PET-OMat-S (machine-learned potential) gives SnGe5C2 (Cmm2) (at 8 GPa) (remark: doubtful: it relaxed to a cell whose proportions differ from the given one's by over 8%; without LO-TO splitting) a highest zone-center phonon frequency of 555 cm⁻¹. r2SCAN+D3(BJ) gives TiTeHBr (R3m) (on the lattice of ZrTeHBr) (remark: without LO-TO splitting) a highest zone-center phonon frequency of 861 cm⁻¹. DFT (PBEsol) gives CGe₇ (P3m1, No. 156) (remark: without LO-TO splitting) a highest zone-center phonon frequency of 624 cm⁻¹. DFT (PBEsol) predicts that B₄N₂PAs (R3m, No. 160) (remark: without LO-TO splitting) has a highest zone-center phonon frequency of 1061 cm⁻¹. r2SCAN meta-GGA predicts that Al₃InN₃As (R3m, No. 160) (+1.5% (0001) biaxial strain) (remark: doubtful: the k-mesh, or the interpolation on it, may be too coarse; without LO-TO splitting) has a highest zone-center phonon frequency of 720 cm⁻¹. DFT (PBEsol) predicts that Na2Cs (P63/mmc) (remark: without LO-TO splitting) has a highest zone-center phonon frequency of 116 cm⁻¹. HISS predicts that Th3P4-type hafnium(IV) nitride (uniaxial ε_[110] = +3%, ε⊥ = 0) (remark: without LO-TO splitting) has a highest zone-center phonon frequency of 727 cm⁻¹. DFT (PBEsol) gives B2 AlIr (Pm3̄m, No. 221) (+2.25% (110) biaxial strain) (remark: without LO-TO splitting) a highest zone-center phonon frequency of 303 cm⁻¹. r2SCAN meta-GGA predicts that BiGaCdSe (R3m, No. 160) (remark: without LO-TO splitting) has a highest zone-center phonon frequency of 216 cm⁻¹. PET-OMat-S (machine-learned potential) predicts that Cd₂SnTe₃ (Ama2, No. 40) (remark: without LO-TO splitting) has a highest zone-center phonon frequency of 105 cm⁻¹. HISS gives Ir2CoAl3 (P4/mmm) (remark: without LO-TO splitting) a highest zone-center phonon frequency of 427 cm⁻¹. DFT (PBEsol) predicts that L12 AgPt₃ (Pm3̄m, No. 221) (uniaxial ε_[001] = +1.6%, ε⊥ = 0) (remark: without LO-TO splitting) has a highest zone-center phonon frequency of 199 cm⁻¹. DFT (PBEsol) gives Rb3ClBr2 (P-3m1) (on the lattice of Cs3ClBr2) (remark: without LO-TO splitting) a highest zone-center phonon frequency of 110 cm⁻¹. r2SCAN+rVV10 gives PbHgSSe (P63mc) (at 1 GPa) (remark: without LO-TO splitting) a highest zone-center phonon frequency of 219 cm⁻¹. PET-OMat-S (machine-learned potential) gives L12 zirconium trialuminide (cell parameters taken from ZrPt₃) (remark: without LO-TO splitting) a highest zone-center phonon frequency of 338 cm⁻¹. PET-MAD-S 1.6 (machine-learned potential) gives Au3VTe4 (P-43m) (on the lattice of Ag3VTe4) (remark: without LO-TO splitting) a highest zone-center phonon frequency of 246 cm⁻¹.